{"formula": "Li3NbSe2Te2", "sg": "Cmm2", "xc": "r2SCAN", "lowest optical phonon at the zone centre (negative if imaginary) [cm⁻¹]": 40.31}
{"formula": "BaRh2GaAs", "sg": "I4mm", "case": "+1% (100) biaxial strain", "xc": "r2SCAN", "density of states within about 0.2 eV of the Fermi level [states/eV per atom]": 0.264, "energy relative to the unstrained cell [meV/atom]": 1.566, "mean in-plane stress, positive in tension [GPa]": 1.147}